monoclinic Y4As2PSe [P2/m] was studied in DFT (r2SCAN), where its Y 4d PDOS per atom integrated over occupied states equals 2.0, its As 4s PDOS per atom integrated over occupied states equals 1.5, its arsenic 4s band centre (filled states only, Fermi level at zero) equals -11.18 eV, its As 4p PDOS per atom integrated over occupied states equals 4.0, its arsenic 4p band centre (filled states only, Fermi level at zero) equals -3.04 eV and its P 3p PDOS per atom integrated over occupied states equals 4.0. Within DFT (r2SCAN), ZrRu3Ga2 [P4/mmm] is found to have a Ga 4p PDOS per atom integrated over occupied states of 2.1 and a gallium 4p band centre (filled states only, Fermi level at zero) of -3.68 eV. Within DFT (r2SCAN), tetragonal Ga10AuLa2 [I4/mmm] is found to have a La 5d PDOS per atom integrated over occupied states of 2.0, a lanthanum 5d band centre (filled states only, Fermi level at zero) of -3.00 eV, a La 4f PDOS per atom integrated over occupied states of 0.2, a lanthanum 4f band centre (filled states only, Fermi level at zero) of -1.47 eV, an Au 5d PDOS per atom integrated over occupied states of 9.4 and a gold 5d band centre (filled states only, Fermi level at zero) of -6.09 eV. Within r2SCAN+rVV10, hexagonal BiBa2Li2P [P-6m2] is found to have a P 3p PDOS per atom integrated over occupied states of 4.9 and an occupied P 3p band center relative to the valence band maximum of -1.55 eV. Within DFT (r2SCAN), YCu4Al [Cmmm] is found to have an Y 4d PDOS per atom integrated over occupied states of 2.3, an yttrium 4d band centre (filled states only, Fermi level at zero) of -2.44 eV, a Cu 3d PDOS per atom integrated over occupied states of 9.7, a copper 3d band centre (filled states only, Fermi level at zero) of -3.28 eV, an Al 3p PDOS per atom integrated over occupied states of 2.8 and an aluminum 3p band centre (filled states only, Fermi level at zero) of -3.16 eV. C11H9N5O6 [P-1] was studied in r2SCAN+rVV10, where its N 2p PDOS per atom integrated over occupied states equals 2.9 and its occupied N 2p band center relative to the valence band maximum equals -5.95 eV. C10H10Cl2N2Pd [C2/c] was studied in r2SCAN+rVV10, where its C 2p PDOS per atom integrated over occupied states equals 2.9, its occupied C 2p band center relative to the valence band maximum equals -5.14 eV, its Cl 3p PDOS per atom integrated over occupied states equals 5.6 and its occupied Cl 3p band center relative to the valence band maximum equals -1.69 eV. Within DFT (r2SCAN), Ti6RhAs2 [P-62m] is found to have an As 4p PDOS per atom integrated over occupied states of 3.9 and an arsenic 4p band centre (filled states only, Fermi level at zero) of -4.14 eV. orthorhombic Zn5VZr6 [Cmmm] was studied in DFT (r2SCAN), where its Zr 4d PDOS per atom integrated over occupied states equals 3.5, its zirconium 4d band centre (filled states only, Fermi level at zero) equals -1.65 eV, its V 3d PDOS per atom integrated over occupied states equals 3.8, its vanadium 3d band centre (filled states only, Fermi level at zero) equals -1.69 eV, its Zn 3d PDOS per atom integrated over occupied states equals 9.9 and its zinc 3d band centre (filled states only, Fermi level at zero) equals -7.19 eV. Within DFT (r2SCAN), orthorhombic Sn2MgCa3 [Ibam] is found to have a Sn 5s PDOS per atom integrated over occupied states of 1.7, an occupied Sn 5s band center relative to the valence band maximum of -6.79 eV, a Sn 5p PDOS per atom integrated over occupied states of 4.5 and an occupied Sn 5p band center relative to the valence band maximum of -1.25 eV. Within DFT (r2SCAN), rhombohedral PdIr2Rh4 [R-3m] is found to have a Rh 4d PDOS per atom integrated over occupied states of 8.1, a rhodium 4d band centre (filled states only, Fermi level at zero) of -3.09 eV, an Ir 5d PDOS per atom integrated over occupied states of 7.8, an iridium 5d band centre (filled states only, Fermi level at zero) of -3.92 eV, a Pd 4d PDOS per atom integrated over occupied states of 9.2 and a palladium 4d band centre (filled states only, Fermi level at zero) of -3.06 eV. Within r2SCAN+rVV10, orthorhombic CuC6N2H4SCl [Ima2] is found to have a H 1s PDOS per atom integrated over occupied states of 0.7, an occupied H 1s band center relative to the valence band maximum of -6.79 eV, a S 3p PDOS per atom integrated over occupied states of 3.2, an occupied S 3p band center relative to the valence band maximum of -5.45 eV, a Cl 3p PDOS per atom integrated over occupied states of 5.7 and an occupied Cl 3p band center relative to the valence band maximum of -2.92 eV.